Computed values

bare Mo(110) surface, O atom (bonded to C and Hf, and to Mo of the surface; one of 3 alike) of intact adsorbed Hf(OtBu)4, coverage 0.65 × 10¹⁴ cm⁻² / PBEsol ΔSCF on r2SCAN+rVV10 geometries (remark: its lab check passed, but had no case like this) / EB(O 1s) (EF = 0, calibrated to one experimental line): 531.41 eV
clean platinum (111) surface, ordered monolayer of the carboxylic acid C12H22O2 (R-COOH → RCOO* + ½ H2, R = undec-10-enyl), molecules packed at 4.28 per nm², 2 to a cell / rev-vdW-DF2 (remark: this kind of calculation missed its lab check) / d_SAM (top uncoated-surface atom to top adsorbate atom, excl. H): 13.2 Å